Calculated properties

compound & space group & functional & density [g/cm³] & energy above competing phases [meV/atom] & states at Fermi level [per eV per atom] \\
\hline
As$_{2}$FeGe & I$\bar{4}$2d, no. 122 & DFT (r2SCAN) & 5.22 & 139 & 0.06 \\